{"compound": "indium monophosphide", "space_group": "F-43m", "system": "equitriaxial tensile stress state", "method": "DFT-r2SCAN", "separation of the indium–phosphorus neighbours most extended by the load under a mean linear strain of 10% [angstrom]": 2.813, "separation of the indium–phosphorus neighbours most extended by the load under a mean linear strain of 12% [angstrom]": 2.864, "separation of the indium–phosphorus neighbours most extended by the load under a mean linear strain of 14% [angstrom]": 2.916, "separation of the indium–phosphorus neighbours most extended by the load under a mean linear strain of 16% [angstrom]": 2.967, "separation of the indium–phosphorus neighbours most extended by the load under a mean linear strain of 18% [angstrom]": 3.018}
{"compound": "tBuOH adsorbed on β-Si3N4(0001) with 6.0 NH2 and 6.0 NH per nm²", "system": "associative (non-dissociative) adsorption at 0.67 nm⁻²", "method": "r2SCAN+rVV10", "Bader charge on the adsorbate (net, positive for electron loss) [e]": -0.04, "vacuum-level change caused by the adsorbate [eV]": 0.10}
{"compound": "free-standing (0001) film of 9 cation layers cut from layered hexagonal (P63/mmc) AlN", "system": "clean slab, indexed to a 3.3 × 3.3 × 4.1 Å bulk cell", "method": "r2SCAN on r2SCAN+rVV10 geometries", "remark": "not checked against measurements", "surface energy (mean of both faces) [J m⁻²]": 0.96, "total energy with respect to the bulk wurtzite structure (space group P63mc) [meV per cation]": 346.6, "energy of the crystal that it was cut from relative to the bulk wurtzite (P63mc) phase [meV per cation]": 221.8, "absolute vacuum-level difference between the two surfaces [eV]": 0.00}
{"compound": "BaAu2Sn2", "space_group": "P4/nmm", "system": "r2SCAN structure", "method": "r2SCAN + spin-orbit coupling + Boltzmann transport with a constant mean free path", "remark": "not checked against measurements", "three-axis average of the transverse orbital MR at a field-mean free path product of 100 T nm [%]": 2.9, "three-axis average of the transverse orbital MR at a field-mean free path product of 1000 T nm [%]": 64, "ordinary (orbital) longitudinal magnetoresistance averaged over three axes at a field–mean-free-path product of 100 T nm [%]": 1.3, "ordinary (orbital) longitudinal magnetoresistance averaged over three axes at a field–mean-free-path product of 1000 T nm [%]": 17}
{"compound": "wurtzite gallium mononitride", "system": "interstitial nitrogen (N_i), spin-polarized, total moment 1 μB at charge state +2 and 2 μB at charge state +1", "method": "DD-r2SCAN", "configuration coordinate displacement ΔQ for the +2/+1 transition [amu^½ Å]": 2.42, "max. atomic displacement, +2/+1 [angstrom]": 0.20}
{"compound": "substitutional F on the O site in amorphous Ga-Zn-O (Ga:Zn = 2:1)", "system": "O site with Zn–O bonds of 1.93 and 2.08 Å and Ga–O bonds of 1.93 and 1.95 Å before substitution", "method": "DFT-HSE06", "remark": "a learned potential made the glass; not checked against measurements; one site in one model; may include the glass's own relaxation", "charge-state transition level (1+/1−) under the CBM [eV]": -0.15}
{"compound": "amorphous In-Ga-Zn oxide (In:Ga:Zn = 3:1:2)", "system": "O atom (bonded to 2 In, 1 Ga and 1 Zn; 2.82 Å from the defect) at an O vacancy holding one H (charge +1; as H on metal; the missing O was bonded to 1 In, 1 Ga and 2 Zn; nearest metals Zn at 2.0 Å, Zn at 2.0 Å, In at 2.5 Å, Ga at 2.9 Å and Ga at 3.2 Å)", "method": "LAK on r2SCAN geometries", "remark": "such values missed their lab check; a learned potential made the glass; the sign means little, as η is near 1", "oxygen-17 quadrupolar coupling C_Q [MHz]": 3.23}
{"compound": "[CdF2(OH)(H2O)3]⁻ anion in water", "system": "octahedral structure, 2S + 1 = 1", "method": "B3LYP-D4/C-PCM with 12 explicit outer waters", "d_avg(Cd–F) [angstrom]": 2.268, "average cadmium–hydroxide bond distance [angstrom]": 2.246, "mean cadmium–oxygen distance for inner-sphere water ligands [angstrom]": 2.403, "total number of HBs donated to the outer solvating waters": 6, "number of hydrogen bonds accepted from outer-sphere water molecules": 8}
{"compound": "SiHN(C(CH3)(NCH3))(CH3) adsorbed on Sc/Si-terminated ScSi(010) (axes c < a < b)", "method": "rev-vdW-DF2", "remark": "the program warned about an electronic state", "Bader charge on the adsorbate (net) [e]": -0.99, "ΔΦ_ads at an area of 1.16 nm² per adsorbate [eV]": -0.42, "maximum harmonic vibrational wavenumber of the adsorbate [cm⁻¹]": 3077}
{"compound": "dissociative ionization of gaseous Fe(CO)2 by electron impact to give Fe(CO) + CO⁺ + 2 e⁻", "method": "B2GP-PLYP-D3(BJ)//ωB97X-D3(BJ)", "remark": "not checked against measurements; spin-contaminated; a ground state's spin is unsure", "0 K thermochemical threshold energy [eV]": 15.93}
{"compound": "rutile polymorph of TiO2", "system": "(111) film strained 25% of the way to the lattice of SnO2, space group C2, the ideal rutile cell's axes a ≤ b", "method": "DFT-PBEsol", "remark": "the same calculation in r2SCAN+rVV10 missed its lab check; its symmetry isn't settled; r2SCAN+rVV10 missed a lab check of how strain shifts anatase's soft mode; undoped rutile TiO2 comes out much too soft", "soft-mode frequency ω_s in the a direction [cm⁻¹]": 67, "frequency of the soft mode polarized along b [cm⁻¹]": 67, "frequency of the soft mode polarized along c [cm⁻¹]": 67, "soft-mode fraction of the ionic dielectric constant along a": 0.26, "Δε_soft/ε_ion along b": 0.26, "fraction of the c-axis ionic permittivity due to the soft mode": 0.69}
{"compound": "single Ag adatom at a close-packed step of W(110)", "method": "DFT-PBEsol", "remark": "the same calculation in r2SCAN+rVV10 missed its lab check on metal adatoms", "adatom binding energy at the foot of the step, relative to the free atom (negative if bound) [eV]": -3.519}
{"compound": "wurtzite GaN with Sc on 8.33% of the cation sites", "system": "(0001) film at +2% biaxial strain, one quasi-random Ga44Sc4N48 cell", "method": "r2SCAN+rVV10", "average volume per cation [Å³]": 23.72, "c/a": 1.567, "average internal structural parameter u": 0.3841, "mean in-plane stress (tensile positive) [GPa]": 7.6}
{"compound": "Ni(EtCp)2 adsorbed on Al/Ni-terminated NiAl(110) precovered with 12.2 Al per nm²", "system": "periodic surface cell of 1.64 square nanometres", "method": "rev-vdW-DF2", "remark": "this method missed its lab check on clean surfaces", "adsorption energy (negative values indicate binding) [eV]": -1.60}
{"compound": "clean Si0.75Ge0.25(001)-2×1, strained to the lattice of Si (−1.0%)", "system": "reaction SiH3CH3(g) → SiH2CH3* + H* (dissociative adsorption; SiH2CH3 goes to the Ge atom and H to the Si atom) at the two atoms of one dimer (bare Si and bare Ge), 2.36 nm² cell", "method": "r2SCAN+rVV10", "remark": "this method missed its lab check on barriers; one random arrangement of the alloy", "energy barrier measured from the adsorbed state [eV]": 0.47, "transition-state energy relative to the separated reactants [eV]": -0.18, "reverse activation energy [eV]": 1.81, "overall activation energy, largest rise from any state to a later one [eV]": 0.47}
{"compound": "clean and atomically smooth fcc Ir(100) surface", "system": "primitive surface mesh", "method": "PBEsol + Boltzmann transport", "remark": "the same calculation in r2SCAN missed its lab check", "complement of the specularity parameter, 1 - p (0 for specular scattering)": 0.276, "dρ/d(1/t) per surface in the thick-film limit [μΩ cm nm]": 2.02, "unrelaxed 1 − p, with p the Fuchs specularity parameter (0 for specular reflection)": 0.282, "resistivity size-effect coefficient per surface, Δρ × t, thick-film limit, diffuse limit (p = 0) [μΩ cm nm]": 7.34}